DFT results

Crystal	Symmetry	System	expt.	Functional	Remark	Theoretical band gap E_g [eV]
Ca5MnP4	Cm	(010) slab, slab thickness = 8.1 Å	-	HSE	not the ground state	0.5
Al5NP4	I-4	-	-	PBE0	-	2.9
ordered K0.5Na0.5RuO3	C2/c	(001) slab, slab thickness = 13.7 Å	-	HSE	not the ground state; doubtful: the cells may be in different spin or electronic states, so their differences needn't come from the stated change	2.2
kotulskite (palladium monotelluride)	-	(10-10) slab, slab thickness = 3.6 Å	bulk PdTe (NiAs type, P63/mmc): band gap = 0 eV (a metal, no gap)	HSE03	-	0.0
V10MnCuSi4	I-42m	-	-	r²SCAN	-	0.0
PdAuIn4	P4/mmm	(101) slab, slab thickness = 3.7 Å	-	HISS	-	0.0
MgZn2Te3	Cmc2_1	(110) slab, slab thickness = 12.8 Å	-	N12	-	2.0
CmPd3	Pm-3m	(111) slab, slab thickness = 4.7 Å	-	r²SCAN	not the ground state	0.0
RuIrCo3	Imm2	(010) surface, 3.5 Å film	-	HSE	-	0.0
Sc3HfSn2C2	P3m1	(11-20) slab, slab thickness = 8.3 Å	-	HSE	-	0.0
Ti5CN4	I4/mmm	-	-	TM	-	0.0
Ta2VFe	Fm-3m	(110) slab, slab thickness = 10.8 Å	-	HSE	-	0.0